{"formula": "W2SeO9", "sg": "Cmmm", "xc": "DFT (PBE)", "formation energy [eV per atom]": -1.42}
{"formula": "In3P2As", "sg": "P3m1", "case": "-2% biaxial strain in the (0001) plane", "xc": "PBE+D3", "volume [Å³ per atom]": 26.1}
{"formula": "W3MoSi8", "sg": "P2/m", "xc": "PET-OMAD-S (machine-learned potential)", "remark": "without LO-TO splitting", "highest zone-center phonon frequency [cm⁻¹]": 422}
{"formula": "SnHgSeTe", "sg": "Pm", "xc": "rev-vdW-DF2", "remark": "doubtful: the k-mesh, or the interpolation on it, may be too coarse", "density of states within about 0.2 eV of the Fermi level [states/eV per atom]": 0.436}
{"formula": "Y3Sc2Al3N8", "sg": "Cm", "xc": "r2SCAN meta-GGA", "density [g/cm³]": 4.595, "mean distance to the nearest neighbour [Å]": 2.011, "lattice constant a [Å]": 22.28, "lattice constant b [Å]": 3.240, "lattice constant c [Å]": 5.506, "β of the conventional cell [°]": 91.97}
{"formula": "ordered Sn0.5Ge0.5O2", "sg": "Pmn21", "case": "+1% uniaxial strain along [100]", "xc": "GLLB-SC", "calculated band gap [eV]": 2.46}
{"formula": "AgGa4", "sg": "P-6m2", "xc": "DFT (PBE)", "density of states within about 0.2 eV of the Fermi level [states/eV per atom]": 0.327}
{"formula": "MgZnSiO4", "sg": "Imma", "case": "+2.4% uniaxial strain along [010], other dimensions held", "xc": "r2SCAN meta-GGA", "mean distance to the nearest neighbour [Å]": 1.787, "shortest distance from Mg to its first shell of neighbours [Å]": 2.083, "longest distance from Mg to its first shell of neighbours [Å]": 2.091}